Computed values

formula  symmetry  functional  remark  ΔH_mix relative to Sr2TlTaO6 (Fm-3m) and Ba2TlTaO6 (Fm-3m) [meV/atom]
cubic BaSrTlTaO6  F-43m, #216  BEEF-vdW  doubtful: the cell and its end members may not have kept one structure  2.534